crystal & symmetry & system & method & remark & result \\
\hline
α-cristobalite SiO2(101) with 2.4 OSiMe3 and 2.4 OH per nm² & - & C atom (in a molecule with no bond to the surface; bonded to 4 C) of intact adsorbed tBuCOOH, coverage 0.61 per nm² & PBEsol ΔSCF on r2SCAN+rVV10 geometries & its lab check passed, but had no case like this; one of several forms of this termination; at best metastable, as a reacted form is lower & C 1s binding energy (referenced to the vacuum level of the adsorbate-free surface, calibrated to one measured line) 290.60 eV \\
monoclinic hafnium dioxide & P21/c & (V_O + N_O) complex, 4-fold Hf-coordinated O site (mean distance 2.20 Å) and 4-fold Hf-coordinated O site (mean distance 2.20 Å), total magnetic moment 1 μB for q = 0 and 0 μB for q = -1, metastable configuration for q = 0 & DD-r2SCAN + one-dimensional multiphonon theory with HSE06 coupling & such values missed their lab check badly, and real capture can be far faster & σ_n (direct multiphonon, 300 K, q = 0) 3.4e-18 cm² \\